Compound & Case & Theory & Remark & d_F–H of the adsorbed species [Å] \\
\hline
HF on Si-terminated tetragonal WSi2(112) with 16.9 preadsorbed F atoms per nm² & periodic surface cell of 1.24 square nanometres & rev-vdW-DF2 & the surface itself rearranges; the layer has a lower arrangement that the search missed; may include a further rebuilding of the surface & 0.94 \\